First-principles data

* Al5NP4 (Imm2): GGA-PBEsol atomic volume 18.0 Å3/atom
* OsRuFe2P8 (No. 12), -1% uniaxial strain along [001]: GGA-PBEsol min. optical phonon freq. at Γ (imag. as negative) 125.9 1/cm